Calculated properties

| Compound | Space group | Case | Method | Result |
|---|---|---|---|---|
| YSc2Ni3 | - | (110)-oriented slab, about 9 Å thick, with Hf for the outermost Sc | HISS | theoretical bandgap energy 0.00 eV |
| Pd5Ag | #123 | neutral Pd-site vacancy (V(Pd)) (site 3 of 3), 54-atom cell | HSE06 | mean density of states in a window of roughly ±0.4 eV centred on EF 0.925 states/eV per atom |